DFT results

Compound, Space group, Theory, Result
monoclinic Li2Rh2US6, "C2/m, no. 12", r²SCAN, electron effective mass at 7° from the normal to the bc plane 1.3 m_e; me* along b 1.7 m_e; electron effective mass me* at 7° from c 4.7 m_e
tetragonal Rb5AgPoO2, "P4/mmm, no. 123", r2SCAN+rVV10, conduction-band effective mass parallel to the ab plane 1.0 m_e; electron effective mass along c 0.48 m_e
orthorhombic Pb4As2S6ICl, "Pmn2_1, no. 31", r2SCAN+rVV10, me* along a 0.51 m_e; electron effective mass along c 1.5 m_e; me* along b 2.2 m_e
triclinic C13H9CuN3O3S2, "P-1, no. 2", r2SCAN+rVV10, electron effective mass at 9° from the normal to the bc plane 36 m_e
orthorhombic EuO(NO3), "Aem2, no. 39", r2SCAN+rVV10, electron effective mass along c 10 m_e; me* along b 12 m_e
monoclinic Ag3SbSe3, "P2_1/c, no. 14", r²SCAN, me* along b 0.37 m_e; me* (⊥ bc) 0.47 m_e; electron effective mass along c 1.0 m_e
tetragonal Rb4GaBr5, "I4, no. 79", r2SCAN+rVV10, electron effective mass along c 0.24 m_e
triclinic Cs2Cu3NiF10, "P-1, no. 2", r2SCAN+U, electron effective mass me* at 20° from c 4.1 m_e; electron effective mass at 19° from the normal to the bc plane 4.9 m_e; me* at 16° from b 17 m_e
trigonal La6FeSn2S14, "P3, no. 143", r²SCAN, conduction-band effective mass parallel to the ab plane 36 m_e; electron effective mass along c 4.2 m_e
monoclinic Sr2P2S6, "P2_1/c, no. 14", r²SCAN, electron effective mass at 16° from the normal to the bc plane 0.66 m_e; electron effective mass me* at 16° from c 2.6 m_e; me* along b 4.2 m_e
monoclinic C2H3O7PU, "P2_1/c, no. 14", r2SCAN+rVV10, me* along b 3.5 m_e; me* along a 8.8 m_e
tetragonal Cs2RbVOF5, "I4mm, no. 107", r2SCAN+U, conduction-band effective mass parallel to the ab plane 9.2 m_e; electron effective mass along c 9.6 m_e
tetragonal CsRb2Cd2Cl7, "I4/mmm, no. 139", r2SCAN+rVV10, conduction-band effective mass parallel to the ab plane 0.36 m_e; electron effective mass along c 1.5 m_e
Ra2PoF8, Imm2, r²SCAN, me* along a 2.0 m_e; electron effective mass along c 2.8 m_e; me* along b 22 m_e
hexagonal CaNiO3, "P6_3/mmc, no. 194", r2SCAN+U, conduction-band effective mass parallel to the ab plane 1.5 m_e; electron effective mass along c 1.4 m_e
monoclinic Ga3O3N, "Pm, no. 6", r²SCAN, me* along b 0.26 m_e; me* perpendicular to that axis 0.27 m_e